Computed values

PBEsol+D3(BJ) run on CdZnPb2As4 (I-4) finished: density of states within about 0.2 eV of the Fermi level = 0.080 states/eV per atom